First-principles data

## amorphous InGaO_x (In/Ga = 1/1), O atom (neighbours Ga at 1.85 Å (which has 4 O), In at 2.15 Å (5 O), In at 2.22 Å (6 O), In at 2.23 Å (5 O); 1.47 Å from the defect) at an O vacancy (charge +2; the missing O was bonded to 3 In and 1 Ga; nearest metals In at 2.0 Å, In at 2.1 Å, Ga at 2.3 Å, In at 2.5 Å and Ga at 3.3 Å)
LAK ΔSCF on r²SCAN geometries results
remark: not checked against measurements; a learned potential made the glass; without the cell's charged background, about 0.2 eV higher per unit of positive charge
O 1s XPS binding energy shift vs. the mean over O atoms in the defect-free film: 0.54 eV

## a-HfO₂/1L-MoS₂ heterostructure, O atom (bonded to 2 Hf at 1.97 to 1.98 Å with an angle of 102°; 0.0 Å from the defect's centre; 1.2 Å into the amorphous HfO2 from the interface) at an O dangling bond (backed by two Hf) (charge -1; 1.2 Å into the amorphous HfO2 from the interface) in a stack
HSE06 ΔSCF on HSE06+D3(BJ) geometries results
remark: atoms' shifts narrowly missed their lab check; one small model of the interface
O 1s chemical shift from the average binding energy in the bulk-like region of the amorphous HfO₂ in the absence of the defect: -1.62 eV

## amorphous multicomponent oxide with In, Ga and Zn cations in a mole ratio of 1:3:6, O atom (neighbours Ga at 1.79 Å (which has 4 O), Zn at 1.91 Å (4 O), Zn at 1.94 Å (4 O)), defect-free, quenched sample 6
LAK ΔSCF on r²SCAN geometries results
remark: not checked against measurements; a learned potential made the glass
O 1s XPS binding energy shift vs. the mean over O atoms in the defect-free film: 0.12 eV

## unfunctionalized (10-10) face of ZnO in the wurtzite structure, O atom (in CHO2; bonded to C, and to Zn of the surface; one of 2 alike) of reacted HCOOH (split into CHO2 (on Zn) and H (on O)), coverage 0.75 per nm²
r²SCAN ΔSCF on r²SCAN+rVV10 geometries results
remark: not checked against measurements; other products may be lower
chemical shift ΔE_b of the oxygen 1s binding energy relative to oxygen bonded to carbon in HCOOH vapour: -1.55 eV
initial-state contribution to the O 1s core-level shift relative to O bonded to C in gas-phase HCOOH: 0.39 eV
O 1s core-level shift minus its initial-state part, relative to O bonded to C in gas-phase HCOOH: -1.94 eV

## amorphous InZnO_x (In/Zn = 1/3), O atom (of those within 4 Å) whose 1s level changes most at an O vacancy holding two H (charge 0)
HSE06 ΔSCF on r²SCAN geometries results
remark: not checked against measurements; a learned potential made the glass; some sites include a lasting rearrangement of the glass
mean O 1s core-level binding-energy shift over 7 sites (relative to the O mean in the defect-free film): -0.36 eV
O 1s core-level binding energy shift relative to the O average in the defect-free film (minimum over 7 sites): -1.02 eV
maximum ΔE_B(O 1s) over 7 sites, referenced to the mean for O in the defect-free film: 0.07 eV
O 1s binding energy shift scatter (1σ, 7 sites): 0.37 eV

## Si(100)-(2×1), with one F on each dimer atom, O atom (in O2Ru; bonded to Ru, and to Si of the surface) of reacted RuO4 (split into O2Ru (on Si) and 2 × O (on Si)), coverage 0.85 per nm²
PBEsol ΔSCF on r²SCAN+rVV10 geometries results
remark: not checked against measurements; other products may be lower; less sure, as electrons probably drifted into a level that the hole pulls down
chemical shift ΔE_b of the oxygen 1s binding energy relative to oxygen bonded to ruthenium in RuO₄ vapour: -2.34 eV

## clean, dimerized Si₀.₅Ge₀.₅(100) with p(2x2) dimer buckling, O atom (bonded to H and O) of intact adsorbed H2O2, coverage 0.82 per nm²
r²SCAN ΔSCF on r²SCAN+rVV10 geometries results
remark: not checked against measurements; one random arrangement of the alloy; at best metastable, as a reacted form is lower; less sure, as electrons probably drifted into a level that the hole pulls down
shift in oxygen 1s binding energy from that of oxygen bonded to hydrogen and oxygen in H₂O₂ vapor: -3.58 eV
final-state (screening) part of the O 1s shift relative to O bonded to H and O in gaseous H₂O₂: -5.05 eV

## amorphous In-Ga oxide (In:Ga = 1:5), O atom (neighbours Ga at 1.81 Å (which has 4 O), Ga at 1.88 Å (5 O), In at 2.16 Å (5 O); 2.51 Å from the defect) at an O vacancy holding one H (charge -1; as H on metal; the missing O was bonded to 1 In and 2 Ga; nearest metals Ga at 1.3 Å, Ga at 2.0 Å, In at 2.2 Å, Ga at 3.5 Å and Ga at 3.6 Å)
HSE06 ΔSCF on r²SCAN geometries results
remark: not checked against measurements; a learned potential made the glass; metals trap two of the electrons, and in HSE06 such forms are almost never as stable as charge +1; without the cell's charged background, about 0.2 eV higher per unit of positive charge
O 1s XPS binding energy shift vs. the mean over O atoms in the defect-free film: -0.52 eV

## monoclinic HfO₂, lutetium-on-hafnium substitution, charge -1, atom: O with 2 Hf at 2.00 to 2.08 Å and 1 Lu at 2.14 Å, 2.1 Å from the defect
HSE06 ΔSCF on r²SCAN geometries results
remark: such values missed their lab check
O 1s binding energy shift with respect to the corresponding site in the pristine bulk: -0.58 eV
O 1s binding energy minus its site-averaged value in the defect-free lattice: -0.84 eV

## amorphous SiO₂ capacitor with Mo(110) electrodes and 1.8 excess O atoms per nm², O atom (bonded to 2 Si at 1.64 to 1.66 Å with an angle of 123°; 2.8 Å from the defect's centre; 3.2 Å into the amorphous SiO2 from the electrode's outer plane) at N on O's site (1.5 Å outside the electrode's outer plane) in a stack
PBEsol ΔSCF on r²SCAN geometries results
remark: atoms' shifts narrowly missed their lab check; one small model of the interface; the stack has a lower, rebuilt form
O 1s CLS vs. the same atom with the defect absent: -0.28 eV
initial-state part of the defect-induced O 1s BE shift (same atom, with vs. without the defect): -0.17 eV
final-state (screening) contribution to the O 1s binding energy shift relative to the same atom in the defect-free structure: -0.11 eV

## amorphous HfO2 on amorphous In3GaZn2O8, O atom (bonded to 4 Hf at 2.03 to 2.32 Å; 2.5 Å from the defect's centre; 3.3 Å into the amorphous HfO2 from the interface) at an O vacancy (charge 0; 4.4 Å into the amorphous HfO2 from the interface) in a stack
r²SCAN ΔSCF on HSE06 geometries results
remark: atoms' shifts narrowly missed their lab check; one small model of the interface
O 1s chemical shift from the average binding energy in the bulk-like region of the amorphous HfO₂ in the absence of the defect: 0.05 eV

## a-HfO₂/1L-WSe₂ heterostructure, O atom (bonded to 3 Hf at 2.07 to 2.19 Å; 4.1 Å from the defect's centre; 3.0 Å into the amorphous HfO2 from the interface) at an O vacancy (charge +2; 1.5 Å into the amorphous HfO2 from the interface) in a stack
r²SCAN ΔSCF on HSE06+D3(BJ) geometries results
remark: atoms' shifts narrowly missed their lab check; one small model of the interface; includes a wider rearrangement of the stack
O 1s CLS vs. the same atom with the defect absent: 0.70 eV

## amorphous multicomponent oxide with In, Ga and Zn cations in a mole ratio of 1:3:2, O atom (neighbours Ga at 1.85 Å (which has 4 O), Zn at 1.90 Å (4 O), Zn at 1.91 Å (4 O)), defect-free, quenched sample 6
LAK ΔSCF on r²SCAN geometries results
remark: not checked against measurements; a learned potential made the glass
O 1s XPS binding energy shift vs. the mean over O atoms in the defect-free film: 0.25 eV

## amorphous multicomponent oxide with In, Ga and Zn cations in a mole ratio of 2:3:1, O atom (of a hydroxyl; neighbours Ga at 1.88 Å (which has 4 O), Ga at 1.95 Å (5 O); H at 1.011 Å; 1.01 Å from the defect) at interstitial H (charge +1; as a hydroxyl; nearest metals Ga at 2.3 Å, Ga at 2.5 Å, Ga at 2.5 Å, Ga at 2.9 Å and Zn at 3.0 Å)
LAK ΔSCF on r²SCAN geometries results
remark: a learned potential made the glass; includes a lasting rearrangement of the glass; without the cell's charged background, about 0.2 eV higher per unit of positive charge
O 1s XPS binding energy shift vs. the mean over O atoms in the defect-free film: 1.27 eV

## amorphous In-Ga-Zn oxide (In:Ga:Zn = 5:1:3), O atom (neighbours Zn at 1.87 Å (which has 4 O), In at 2.08 Å (5 O), In at 2.12 Å (5 O); 2.62 Å from the defect) at an O vacancy holding one H (charge -1; as H on metal; the missing O was bonded to 3 In and 1 Zn; nearest metals In at 2.0 Å, In at 2.0 Å, Zn at 2.3 Å, In at 2.5 Å and In at 3.7 Å)
r²SCAN ΔSCF results
remark: not checked against measurements; a learned potential made the glass; it may ionize in a larger cell; metals trap two of the electrons, and in HSE06 such forms are almost never as stable as charge +1; without the cell's charged background, about 0.2 eV higher per unit of positive charge
O 1s XPS binding energy shift vs. the mean over O atoms in the defect-free film: -0.64 eV

## Si(001) with an overlayer of SiO₂ (model 3), O atom (bonded to 2 Si at 1.62 to 1.64 Å with an angle of 140°; 4.1 Å from the defect's centre; 0.6 Å into the amorphous SiO2 from the interface) at a Si vacancy with added H (charge -1; 3.0 Å into the Si from the interface) in a stack
HSE06 ΔSCF results
remark: atoms' shifts narrowly missed their lab check; one small model of the interface; atoms move off their sites
O 1s CLS vs. the same atom with the defect absent: -0.40 eV

## amorphous Al₂O₃/amorphous InGaZn₄O₇ heterostructure, O atom (bonded to 1 Ga at 1.82 Å, 1 Zn at 1.87 Å and 1 In at 2.11 Å; 3.9 Å from the defect's centre; 4.3 Å into the amorphous InGaZn4O7 from the interface) at C on O's site with added H (charge -1; 1.6 Å into the amorphous InGaZn4O7 from the interface) in a stack
r²SCAN ΔSCF on HSE06 geometries results
remark: atoms' shifts narrowly missed their lab check; one small model of the interface
O 1s CLS vs. the same atom with the defect absent: -0.26 eV

## cuprite (Cu₂O), copper vacancy defect complexed with a magnesium-on-copper substitution, charge 0, atom: O with 3 Cu at 1.86 Å and 1 Mg at 2.00 Å, 1.6 Å from the defect
HSE06 ΔSCF on r²SCAN geometries results
remark: such values missed their lab check
O 1s core-electron binding energy shift (ΔCEBE) relative to the pristine lattice: -0.39 eV

## SiO2 on the polar faces of GaN, O atom (bonded to 1 H at 0.97 Å, 1 Si at 1.70 Å and 1 Ga at 1.94 Å; bonded to the added H; 1.1 Å into the amorphous SiO2 from the interface at the Ga face (0001) of GaN) at an O vacancy with added H (charge +3; 1.6 Å into the amorphous SiO2 from the interface at the Ga face (0001) of GaN) in a stack
PBEsol ΔSCF on HSE06 geometries results
remark: atoms' shifts narrowly missed their lab check; one small model of the interface; atoms move off their sites; the passivant doesn't stay bonded at the defect
O 1s chemical shift from the average binding energy in the bulk-like region of the amorphous SiO₂ in the absence of the defect: 2.83 eV
O 1s binding energy shift due to initial-state effects, relative to the line averaged over the interior of the amorphous SiO₂ before the defect is introduced: 3.29 eV
final-state contribution to the O 1s core-level shift relative to the mean line inside defect-free amorphous SiO₂: -0.46 eV

## amorphous InZnO_x (In/Zn = 1/2), O atom (neighbours Zn at 1.95 Å (which has 5 O), Zn at 1.95 Å (4 O), Zn at 2.01 Å (5 O), In at 2.11 Å (5 O); 3.52 Å from the defect) at an O vacancy holding one H (charge +1; as H on metal; the missing O was bonded to 1 In and 3 Zn; nearest metals Zn at 1.7 Å, Zn at 2.0 Å, Zn at 2.3 Å, In at 2.8 Å and In at 3.1 Å)
LAK ΔSCF on r²SCAN geometries results
remark: not checked against measurements; a learned potential made the glass; includes a lasting rearrangement of the glass; without the cell's charged background, about 0.2 eV higher per unit of positive charge
O 1s XPS binding energy shift vs. the mean over O atoms in the defect-free film: 0.23 eV

## amorphous Al₂O₃/amorphous SiO₂ heterostructure, O atom (bonded to 3 Al at 1.81 to 1.95 Å; 2.0 Å from the defect's centre; 3.0 Å into the amorphous Al2O3 from the interface) at an O vacancy (charge +2; 3.7 Å into the amorphous Al2O3 from the interface) in a stack
r²SCAN ΔSCF on HSE06 geometries results
remark: atoms' shifts narrowly missed their lab check; one small model of the interface; includes a wider rearrangement of the stack
O 1s CLS vs. the same atom with the defect absent: 1.38 eV

## (10-10) surface of GaN with one NH₂ group bound to each outermost gallium atom and one hydrogen atom to each outermost nitrogen atom, O atom (bonded to N of the surface) of reacted O3 (split into H2NO (with NH2 from the slab, with no bond to the surface) and O2 (on Ga)), coverage 1.01 per nm²
r²SCAN ΔSCF on r²SCAN+rVV10 geometries results
remark: not checked against measurements; other products may be lower; less sure, as electrons probably drifted into a level that the hole pulls down
O 1s binding energy shift relative to O bonded to O in gas-phase O₃: -4.73 eV
O 1s final-state shift with respect to O bound to O in gas-phase O₃: -2.93 eV

## clean surface of Al₂O₃ in the amorphous phase, O atom (in C5H7O2; bonded to C, and to Al of the surface; one of 2 alike) of reacted acetylacetone (enol) (split into C5H7O2 (on Al) and H (on O)), coverage 0.90 per nm²
HSE06 ΔSCF on r²SCAN+rVV10 geometries results
remark: not checked against measurements; one small patch, and a learned potential made the glass; other products may be lower
O 1s XPS chemical shift from O bound to C in gas-phase acetylacetone (Hacac): 1.05 eV

## amorphous Al₂O₃/amorphous InGa₃Zn₂O₈ heterostructure, O atom (bonded to 2 Al at 1.70 to 1.81 Å with an angle of 156°; 4.7 Å from the defect's centre; 3.7 Å into the amorphous Al2O3 from the other interface) at an O vacancy (charge 0; 5.2 Å into the amorphous Al2O3 from the interface) in a stack
PBEsol ΔSCF on HSE06 geometries results
remark: atoms' shifts narrowly missed their lab check; one small model of the interface
O 1s CLS vs. the same atom with the defect absent: 0.00 eV
initial-state part of the defect-induced O 1s BE shift (same atom, with vs. without the defect): 0.05 eV
final-state (screening) contribution to the O 1s binding energy shift relative to the same atom in the defect-free structure: -0.05 eV